At the HSE06 level, a (100) slab of Ag₄Al₅ (space group P-1, No. 2) (slab thickness = 12.1 Å) shows a theoretical E_gap of 0.00 eV. According to HSE06, IrScSn (space group P4/nmm, No. 129) has a density of electronic states g(E) within roughly 0.4 eV on either side of the Fermi level of 0.216 states/eV per atom.